AlMg$_2$O$_6$V [R3, no. 146] / r²SCAN / elastic shear modulus: 95 GPa / Young's modulus: 242 GPa
CuO$_2$Rh [P6$_3$/mmc, no. 194] / r²SCAN+U / α$_V$/3 (r2SCAN+U, full QHA, 300 K): 4.1 ppm/°C / proportion of the positive part of the thermal expansion coefficient α at 300 K cancelled by phonons with Grüneisen parameter γ < 0, from r2SCAN with a Hubbard U correction: 6 % / lowest linear thermal expansivity α$_L$ in any direction at 300 K computed with r2SCAN+U: 3.4 ppm/°C / maximum directional thermal expansion coefficient at 300 K (r2SCAN+U): 4.3 ppm/°C
C$_2$PTa$_3$ [R3m, no. 160] / r²SCAN / formation energy per atom: -0.76 eV per atom
Ge$_2$Ta$_2$Tc$_5$ [P3m1, no. 156] / linear response in r²SCAN / dimensionless e-ph coupling constant: 0.25
V3W [R-3m], (13-41) surface / PBEsol / work function: 4.35 eV
AsSn$_2$Te [R-3m, no. 166] / r²SCAN / rms Fermi velocity: 8.28 10⁵ m/s / a-axis plasma frequency: 6.52 eV / plasma energy along the b direction: 6.52 eV / plasma frequency along the c axis: 5.75 eV
NZr [R-3m, no. 166] / r²SCAN+rVV10, for the best-conducting or the mean polarisation (remark: above a zero of ε1 at 2.47 eV that is too damped to count) / lowest plasmon energy ħω_p (highest-conductivity or averaged polarization): 14.54 eV
CdMn4S5 [I4/m] / HSE06 / calculated smallest valence-to-conduction band separation at the same k-point: 2.68 eV
Te$_3$Y$_2$ [P-4m2, no. 115] / optB86b-vdW / density ρ: 6.01 g/cm³ / decomposition energy (negative if stable): 17 meV atom⁻¹ / density of states at the Fermi level: 0.03 per eV per atom
GeLuNi$_2$SnV [P-4m2, no. 115] / HSE06 / largest atomic magnetic moment: 1.67 μB / μ_0M_s: 0.05 T
Sb$_2$Sc$_3$Te [P6$_3$/mmc, no. 194] / r²SCAN+rVV10 / density ρ: 5.55 g/cm³ / decomposition energy (negative if stable): -3 meV atom⁻¹ / cohesion energy: 4.70 eV per atom / density of states at the Fermi level: 0.37 per eV per atom
H$_7$In$_6$O$_{14}$Sn [P1, no. 1] / r²SCAN / average volume per atom: 10.2 A^3/atom